{"formula": "ZnNiC₆N₆", "sg": "Fm3̄m", "xc": "SG4", "volume [Å³ per atom]": 19.3}
{"formula": "BaLaTi2O6", "sg": "P4/mmm", "xc": "TASK", "calculated band gap [eV]": 0.00}